Computed values

r2SCAN+rVV10 predicts that the ligand transfer F* + AlCl3 → Cl* + AlFCl2, which hands Cl to a top Al atom (originally bonded to 3 O and 3 F) on fluorinated (0001)-oriented alpha-phase Al2O3, fluorine areal density 15.3×10¹⁴ cm⁻² (1.37 nm² cell) (remark: not checked against measurements; a surface atom is also pulled from its site) has a reaction energy from the separated reactants to the adsorbed products, before desorption of 0.86 eV.
DFT (r2SCAN) predicts that a substitutional indium impurity at the silicon site (In_Si) in zinc blende GeSi has an indium Bader net charge at a total defect charge of 0 of 0.41 e and an indium Bader net charge at a total defect charge of -1 of 0.40 e.
transition-state theory on r2SCAN+rVV10 predicts that Al/Cu(111) (single adatom, B step, triangular microfacet) (remark: this method missed its lab check on barriers; the adatom is metastable, as it's lower once it enters or rearranges the surface) has a per-path rate constant for hopping along the foot of the step at 25 °C of 2.6e+07 s⁻¹, a per-path rate constant for hopping along the foot of the step at 100 °C of 2.9e+08 s⁻¹, a per-path rate constant for hopping along the foot of the step at 250 °C of 4.3e+09 s⁻¹ and a per-path rate constant for hopping along the foot of the step at 400 °C of 2e+10 s⁻¹.
transition-state theory on rev-vdW-DF2//r2SCAN+rVV10 predicts that the reaction SiMe3(NMe2) → SiMe3* + NMe2* (SiMe3(NMe2) = (dimethylamino)trimethylsilane) on Ru(0001), with a quarter layer of O in hcp hollows (2×2) (1.01 nm² cell, gas at 10 Pa) (remark: this method missed its lab check on sticking probabilities; a higher saddle may lie on the way; with estimated vibrations) has a base-10 logarithm of the unimolecular rate constant from the adsorbed state in s⁻¹ at 250 °C of 5.4.
DD-r2SCAN predicts that the hydrogen–vacancy complex (H_i–V_In) in monoclinic IGZO (InGaZnO4) [P2/m] (with its cations ordered, in its lowest form at each charge) (remark: not checked against measurements) has a trace of the relaxation volume tensor for q = -2, EF at the VBM of 0.2 Å^3, a relaxation volume ΔV_rel of the -2 charge state, Fermi energy at the conduction band edge of -7.2 Å^3, a biaxial strain coefficient of the formation energy ((001) plane, tensile strain positive) in charge state -2, Fermi energy at the valence-band maximum of -21 meV/% and a slope of defect formation energy vs. tensile strain, uniaxial stress along [100], charge -2, Fermi level at the valence band edge of 20 meV/%.
r2SCAN-D4/SMD//B3LYP-D4 predicts that aqueous-phase scission of the boron–nitrogen bond in B(OH)2-NHSiH3 (a molecular model for SiBN) by the OH⁻ ion (3 further explicit waters, etchant at 1 mol/L, associative path) (remark: this method missed its lab check) has a Gibbs free energy change from the separated reactants to the product complex at 25 °C of -22.9 kJ mol⁻¹.
PBE0-D3(BJ) gives gaseous GeCl2(C2H4) a central-atom-to-ligand Ge-Cl distance of 2.215 Å, a shortest Ge-C bond length (center to ligand) of 2.720 Å, a maximum centre–ligand Ge–C bond distance of 2.878 Å, a q_IAO of the central Ge of 0.57 e and a net Bader charge on the Ge center of 1.11 e.
PBE0-D3(BJ)//ωB97X-D3(BJ) gives the gas-phase dissociative ionization e⁻ + HfCl4(OMe2) → HfCl4⁺ + Me2O + 2 e⁻ (remark: not checked against measurements) a thermodynamic threshold (T = 0 K) of 11.92 eV.